Calculated properties

When the (110) face of InAlP2 (space group I-42d) (d_slab = 6.0 Å) is calculated with WC (remark: doubtful: it includes the strain energy of another functional's geometry), the specific surface energy is 0.92 J/m^2.
We ran PET-OMat-S (machine-learned potential) on the (010) face of ScPd6Ga2 (space group C2/m) (d_slab = 9.0 Å) (remark: doubtful: the cells may differ in a second way, such as a distortion that only some of them made, so their differences needn't come from the stated change) and found that its specific surface energy is 0.99 J/m^2.